crystal; space group; case; theory; result
(001)-oriented Rh1 Ru2 surface; C2/c; 8.5 Å thick film; DFT (LDA); "mean nearest-neighbour (NN) spacing 2.553 angstrom; film thickness measured between the outermost atomic centers 6.296 angstrom; separation of the closest pair of atoms 2.542 angstrom"
La1 Lu1 Te6; Amm2; 2D sheet, 2-layer; PBE+D3(BJ); "mean nearest-neighbour (NN) spacing 3.110 angstrom; out-of-plane distance between the outermost atoms 21.93 angstrom; average interlayer spacing 12.74 angstrom"
Nb1 S1 Se1; P63mc; 2D sheet, 4-layer; PBE+D3(BJ); "mean nearest-neighbour (NN) spacing 2.508 angstrom; out-of-plane distance between the outermost atoms 21.15 angstrom; average interlayer spacing 5.965 angstrom"
(11-20)-oriented As1 Ga1 In1 N1 surface; P3m1; 7.6 Å thick film; DFT-PBE; "mean nearest-neighbour (NN) spacing 2.097 angstrom; film thickness measured between the outermost atomic centers 6.845 angstrom; separation of the closest pair of atoms 1.857 angstrom"